Calculated properties

crystal  space group  system  functional  remark  result
CoAuCu4Sn6  P-3m1  at 20 GPa  TM  -  DOS within ~0.4 eV of E_F 0.341 states/eV per atom
Pd3TeSSe4  P3m1  +1% (0001) biaxial strain  rev-vdW-DF2  -  cell volume per atom 20.3 A^3/atom
Sr4NbSb3O14  Cm  -  r²SCAN-L  -  computed energy gap 1.04 eV
pyrite-type platinum(IV) oxide  -  -  MACE-MPA-0 (machine-learned potential)  -  cell volume per atom 10.4 A^3/atom
WSnTe4  Cm  -  rVV10  -  cell volume per atom 30.5 A^3/atom
PuGa  R-3m  -  PBEsol  not the ground state  DOS within ~0.2 eV of E_F 2.288 states/eV per atom; ⟨v_F⟩ 2.092 10⁵ m/s; spin polarization near the Fermi level 62.37 %; maximum atom-resolved spin moment 4.136 Bohr magnetons; E − E(I4/mmm) 189.1 meV atom⁻¹
Fe3Ge  Pm-3m  +1% biaxial strain in the (001) plane  PBEsol+DMFT  -  maximum PM-phase persistent d-shell moment 1.879 Bohr magnetons; largest instantaneous d-shell magnetic moment 2.368 Bohr magnetons
PdTaF6  C2/m  -  PBEsol+DMFT  -  computed energy gap 1.80 eV
Ti2PtSe6  C2/m  at 4.5 GPa  HSE06+D3(BJ)  -  computed energy gap 0.00 eV
YSc2InN  P4/mmm  +3% biaxial strain in the (100) plane  PBEsol  -  cell volume per atom 19.5 A^3/atom
Ag7Cu  Fm-3m  -  EAM (force field)  -  VRH shear modulus G 34.97 GPa; E_VRH 95.04 GPa; c11 137.3 GPa; c12 99.61 GPa; c44 52.81 GPa; Poisson's ratio ν_H in the Hill approximation 0.359
KNaMgCdBi2  Pmm2  -  HSEsol  -  computed smallest direct gap 0.162 eV
TaTi6  I4/mmm  -  PBEsol  without LO-TO splitting  top zone-centre optical mode 229 1/cm
IrRhPb4  P4/mmm  -  rMGGAC  -  DOS within ~0.2 eV of E_F 0.420 states/eV per atom
Cd5OSe4  I-4m2  -  mTASK  -  electron effective mass m* 0.15 m_0
Rb3NiO2  P42/mnm  +2.25% [110] uniaxial strain  PBEsol  -  cell volume per atom 23.7 A^3/atom